Computed values

## partially Br-substituted Si(110):H (one H per top Si atom, 0.8 H nm⁻² exchanged for Br), reaction H(surface) + 1/2 Br2(g) → Br(surface) + 1/2 H2(g), 1.25 nm² cell
RPBE//r2SCAN+rVV10 results
remark: r2SCAN+rVV10 missed its lab check on metals
coverage-averaged reaction energy, 0 → this coverage: -1.05 eV